Simulation summary

Q: What does PBE give for Hf$_2$ZrTiO$_8$ (hafnium zirconium titanium oxide) (P2)?
A: The formation enthalpy is -3.40 eV/atom.